DFT results

monoclinic hafnium oxide in P21/c, Au_{i}, net magnetization 1 μB (q = +2), 0 μB (q = +1) / DD-r2SCAN (remark: one charge is never the lowest (negative U); such values missed their lab check) / structural relaxation energy of the q = +2 state from the atomic positions of the q = +1 state 1.85 eV / structural relaxation energy of the q = +1 state from the atomic positions of the q = +2 state 1.78 eV